Simulation summary

At the r2SCAN+rVV10 level, Fm-3m Au(111) on Immm RbO(011) (remark: this method failed a lab check: work of separation) shows an ideal work of separation of 0.632 J/m².
At the r2SCAN+rVV10 level, Al(100) on TiSi2(010) [Cmcm] shows an ideal work of separation of 2.79 J/m², a shortest nearest-neighbour distance across the interface of 2.65 Å and a Φ(Al) − Φ(TiSi2) of 0.569 eV.
At the r2SCAN+rVV10 with HSE06 band edges level, R-3m RbPrSe2(0001) on P-3m1 Ag2BaS2(0001) (remark: 4f levels left out) shows a valence band lineup (RbPrSe2 measured from Ag2BaS2) of -0.538 eV and a conduction band lineup (RbPrSe2 measured from Ag2BaS2) of -0.0103 eV.
According to r2SCAN+rVV10 with HSE06 band edges, cubic ZnS(110) deposited on SnNb2O6(100) has a valence band lineup (ZnS measured from SnNb2O6) of 0.237 eV and a conduction band lineup (ZnS measured from SnNb2O6) of 1.16 eV.
At the r2SCAN+rVV10 level, Na(110) bonded to Mg-terminated cubic perovskite-structured KMgF3(001) shows a film–substrate separation of 2.39 Å.
According to HSE06 with r2SCAN's spin-orbit shift, a vertical CH/GeSe heterostructure of monolayers has a calculated band gap E_g of GeSe of 1.82 eV and a calculated band gap E_g of CH of 4.32 eV.
At the r2SCAN+rVV10 level, Ag(100) on Na2PtO2(011), lattice match 4 (remark: this method failed a lab check: work of separation) shows an ideal work of separation of 0.661 J/m².
According to HSE06 + SOC, the interface of Ga0.75In0.25As with Al0.75In0.25As, (001) orientation, at the in-plane lattice constant of In0.125Al0.875As has a conduction band lineup (Al0.75In0.25As measured from Ga0.75In0.25As) of 0.584 eV, a valence band lineup (Ga0.75In0.25As measured from Al0.75In0.25As) of 0.403 eV, a calculated band gap E_g of Ga0.75In0.25As of 0.908 eV and a calculated band gap E_g of Al0.75In0.25As of 1.90 eV.
At the r2SCAN+rVV10 level, LaCd(110) on Cu2S(100) shows a shortest nearest-neighbour distance across the interface of 2.54 Å and an interface dipole Δ of -1.51 eV.
At the r2SCAN level, SrLaN4 in P4/mmm shows an average volume per atom of 14.8 Å3/atom.
At the HSE06 level, ordered Ga0.5Al0.5P in P-4m2 shows an n-type Fermi surface complexity factor N_v*K* from HSE06 of 3.5, a HSE06 electron effective mass along the lightest direction of 0.34 m₀, a maximum eigenvalue of the electron effective mass tensor at the HSE06 level of 0.54 m₀, a HSE06 minimum direct CB1–CB2 splitting near the CBM of 0.01 eV, an assured electron Fermi-surface complexity factor N_v*K* at the HSE06 level of 2.7 and an assured electron density-of-states effective mass (HSE06) of 0.70 m₀.
According to r2SCAN+rVV10, HfW2(111) on MgPSe3(0001) has a shortest nearest-neighbour distance across the interface of 2.35 Å and an interface dipole Δ of -1.01 eV.
According to r2SCAN+rVV10, ScSe(100) on ScS(100) has an ideal work of separation of 0.602 J/m², a shortest nearest-neighbour distance across the interface of 2.82 Å and a Φ(ScSe) − Φ(ScS) of 0.186 eV.
According to r2SCAN+rVV10, Im-3m Mo(110) on C2/c SrGa4O7(001) has a shortest nearest-neighbour distance across the interface of 2.06 Å and an interface dipole Δ of 1.02 eV.
At the r2SCAN+rVV10 level, InSe(0001) [P6_3/mmc] on cubic C(110) shows a shortest nearest-neighbour distance across the interface of 3.15 Å.
At the r2SCAN+rVV10 level, Cu(111) bonded to TiO2(110) (rutile type) shows a film–substrate separation of 1.80 Å.
At the r2SCAN level, AlB2-type manganese diboride shows a crystal density of 5.38 g/cm³, a decomposition energy ΔE_d (compound minus competing phases) of 3 meV/atom, a cohesive energy (E_coh) of 5.54 eV atom⁻¹ and a DOS at the Fermi level of 0.08 per eV per atom. As measured, MnB2 (P6/mmm) has a density of 5.3 g/cm³ (hexagonal, 298 K).
According to r2SCAN+rVV10, P63/mmc La(0001) on P21/m Nb2Se3(10-1) has an ideal work of separation of 2.03 J/m², a shortest nearest-neighbour distance across the interface of 2.84 Å and a Φ(La) − Φ(Nb2Se3) of -1.44 eV.
According to r2SCAN, Lu4Mg3O9 in R32 has a lattice mismatch strain on Si(111) (best symmetry-preserving match) of 18.6 %, a minimum matching area on Si(111) within 2% lattice mismatch of 231 Å², a lattice mismatch strain with Si(111) for the best simple match that retains symmetry of 22.2 % and a strain ε at the optimal simple lattice match with Si(111) of 22.2 %.
At the r2SCAN+rVV10 with HSE06 band edges level, SrZnO2(001) with a Cd(0001) overlayer (remark: this method failed a lab check: a barrier's change between two metals on one substrate) shows an electron barrier height of 0.526 eV and a hole barrier height of 3.33 eV.
According to r2SCAN+rVV10 with HSE06 band edges, P-31c Ti6O(0001) on P63/mmc WSe2(0001) (remark: this method failed a lab check: a barrier's change between two metals on one substrate) has an electron barrier height of 0.565 eV and a hole barrier height of 0.850 eV.
At the r2SCAN+rVV10 level, AlAs(110) on TlInSe2(110), lattice match 3 shows an ideal work of separation of 0.285 J/m², a shortest nearest-neighbour distance across the interface of 2.59 Å and an interface dipole Δ of 1.04 eV.
According to r2SCAN+rVV10, RbO(001) on monoclinic Ga2O3(100) has an ideal work of separation of 0.466 J/m², a shortest nearest-neighbour distance across the interface of 3.04 Å and an interface dipole Δ of -2.93 eV.
At the r2SCAN with HSE06 band edges level, a-Al2O3 with a Ti3Sb metal gate (remark: a learned potential made the glass; doubtful) shows a hole barrier height of 4.71 eV.